Calculated properties

crystal & symmetry & case & method & E_f [eV] \\
\hline
Al2 C1 N1 Zr4 & P-3m1, No. 164 & neutral nitrogen-site vacancy (VN), 32-atom supercell, referenced to the pure elements & DFT (PBEsol) & 4.9 \\